At the DFT-HSE06 level, LaY3Hf4O14 (space group R-3m) (-1.5% biaxial strain in the (0001) plane) (remark: doubtful: two programs disagree under PBEsol) shows a ΔE vs. the undeformed cell of 7.226 meV/atom.

At the modified Tersoff (force field) level, Si-III (uniaxially strained by +2.4% along [001]) shows a ΔE vs. the undeformed cell of -2.247 meV/atom and a σ (uniaxial, tension positive) of -1.660 GPa.

At the DFT-PBEsol level, a sheet of HfZrS2Te2 (+1.5% uniaxial strain in its plane, at right angles to a shortest lattice vector) shows a ΔE vs. the undeformed cell of 1.639 meV/atom and a uniaxial membrane stress (negative in compression) of 0.920 N/m.

According to DFT-PBEsol, ordered Hg₀.₆Zn₀.₄S (space group I4̄m2, No. 119) (uniaxial [001] strain of +1%, laterally clamped) has a ΔE vs. the undeformed cell of 0.525 meV/atom and a σ (uniaxial, tension positive) of 0.855 GPa.

According to PET-OMat-S (machine-learned potential), Sn₇S₂Se₂Te₃ (space group R3̄m, No. 166) (biaxially strained by +1.2% in the (0001) plane) has a ΔE vs. the undeformed cell of 1.709 meV/atom and an average of the two in-plane principal stresses (tension taken as positive) of 0.696 GPa.

According to MACE-MPA-0 (machine-learned potential), La₅AgS₈ (space group I4̄, No. 82) (biaxially strained by -0.8% in the (100) plane) has a ΔE vs. the undeformed cell of 1.183 meV/atom and an average of the two in-plane principal stresses (tension taken as positive) of -1.029 GPa.

According to PET-OMat-S+D3(BJ) (machine-learned potential), C₂N₂ (space group Pbca, No. 61) (biaxially strained by -1% in the (001) plane) has a ΔE vs. the undeformed cell of 0.167 meV/atom and an average of the two in-plane principal stresses (tension taken as positive) of -0.134 GPa.

At the HSEsol level, NbCoCu₄ (space group F4̄3m, No. 216) (biaxially strained by -1.5% in the (001) plane) shows a ΔE vs. the undeformed cell of 6.030 meV/atom and an average of the two in-plane principal stresses (tension taken as positive) of -5.525 GPa.

At the SevenNet-0 (machine-learned potential) level, Mo3CrAl2C2 (space group P3m1) (+6.75% shear strain between [1-100] and [11-20]) shows a ΔE vs. the undeformed cell of 10.90 meV/atom and a shear component of the stress tensor of 3.985 GPa.

At the PBEsol+D3 level, AgCuS (space group Cmcm, No. 63) (biaxially strained by -2% in the (001) plane) (remark: doubtful: it relaxed to a cell whose proportions differ from the given one's by over 8%) shows a ΔE vs. the undeformed cell of 7.801 meV/atom and an average of the two in-plane principal stresses (tension taken as positive) of -4.000 GPa.

At the DFT-HSE06 level, Cd₅ZnS₂Te₄ (space group Cm, No. 8) (ε_biax = +3% in the (001) plane, all other strains zero) (remark: doubtful: two programs disagree under PBEsol) shows a ΔE vs. the undeformed cell of 16.59 meV/atom.

According to PET-OMat-S+D3(BJ) (machine-learned potential), Rb₂CsNbO₄ (space group I4̄2m, No. 121) (sheared by +1.5% between the [001] and [100] axes) (remark: doubtful: it relaxed to a cell whose proportions differ from the given one's by over 8%) has a ΔE vs. the undeformed cell of 0.233 meV/atom and a shear component of the stress tensor of 0.195 GPa.

According to EAM (force field), FePt₆Ni (space group P4/mmm, No. 123) (biaxially strained by +4.5% in the (001) plane) has a ΔE vs. the undeformed cell of 35.91 meV/atom and an average of the two in-plane principal stresses (tension taken as positive) of 8.054 GPa.

At the DFT-r2SCAN level, Ag2ZnSiS4 (space group I-4) (-4.5% biaxial strain in the (001) plane) shows a ΔE vs. the undeformed cell of 18.76 meV/atom and an average of the two in-plane principal stresses (tension taken as positive) of -3.288 GPa.

According to MACE-MPA-0 (machine-learned potential), Ba₂CaTaO₆ (space group C2/m, No. 12) (biaxially strained by +1% in the (001) plane) has a ΔE vs. the undeformed cell of 1.518 meV/atom and an average of the two in-plane principal stresses (tension taken as positive) of 1.522 GPa.

At the DFT-PBEsol level, CsNaMgPb (space group Ama2, No. 40) (uniaxially strained by -0.75% along [001]) shows a ΔE vs. the undeformed cell of 0.187 meV/atom and a σ (uniaxial, tension positive) of -0.171 GPa.